Q: What does r2SCAN+U give for SrV10O15 (Cmce)?
A: The density is 5.00 g/cm³ and the energy above competing phases is -17 meV/atom.

Q: What does r²SCAN give for the (01-15) surface of CaCu2Al (R-3m)?
A: The work function is 3.07 eV.

Task: estimate the HSE result for orthorhombic Ag1 F3 Ni1 (Cmcm).
Answer: calculated band gap 3.72 eV

Task: estimate the r²SCAN result for Co2CuGe2 (Pmma).
Answer: bulk modulus 175 GPa

Task: estimate the r²SCAN result for S_i in monoclinic N7 Zr8 (C2/m).
Answer: binding energy of one added S atom 1.03 eV, volume that one added S atom takes up 11.4 Å³ and change of the cell's net moment with one S atom added 0.00 μB

Q: What does r2SCAN+D4 give for trigonal Pt1 Se6 Ta2 (P-31m)?
A: The exfoliation energy is 17.2 meV/Å² and the exfoliation energy without the dispersion term is 4.19 meV/Å².

Task: estimate the r²SCAN result for orthorhombic B2 Cr1 Mo1 (Amm2).
Answer: density 7.41 g/cm³, energy above competing phases 34 meV/atom, cohesive energy 5.82 eV/atom and states at Fermi level 0.68 per eV per atom

Task: estimate the r²SCAN result for orthorhombic Al2 Mn1 (Immm) (spin-restricted).
Answer: density 4.67 g/cm³, cohesive energy 3.55 eV/atom and states at Fermi level 1.068 per eV per atom

Task: estimate the HSE result for monoclinic As1 In1 Te3 (P2_1/c).
Answer: calculated least direct gap 1.03 eV and calculated band gap with spin-orbit coupling 0.59 eV

Q: What does r2SCAN, against HSE06's band edges give for F_i in tetragonal As4 Be1 Ge2 Zn1 (I-42m)?
A: The defect's donor level, below the conduction-band bottom is 0.24 eV, the defect's acceptor level, above the valence-band top is 0.22 eV and the defect's deepest level, from the nearer band edge is 0.22 eV.

Q: What does r2SCAN+rVV10 give for the (321) surface of AgTe3 (Im-3m)?
A: The surface energy is 0.43 J/m².

Task: estimate the r²SCAN result for Er2FeIr3 (P63/mmc) (remark: 4f moments left out).
Answer: magnetic moment 0.00 μB per atom

Q: What does HSE give for cubic Cl6 Cs2 Rb1 Sb1 (Fm-3m)?
A: The calculated least direct gap is 4.16 eV and the calculated band gap with spin-orbit coupling is 3.98 eV.

Task: estimate the r²SCAN result for Ca2Sn (Pnma).
Answer: volume 31.9 Å³ per atom

Q: What does DD-r2SCANH with spin-orbit coupling give for TlSrVO4 (P212121)?
A: The excess of the least direct gap over the band gap by DD-r2SCANH is 0.14 eV.

Task: estimate the r2SCAN+rVV10 result for tetragonal Cu1 Na1 Te1 (P4/nmm).
Answer: formation energy -0.57 eV per atom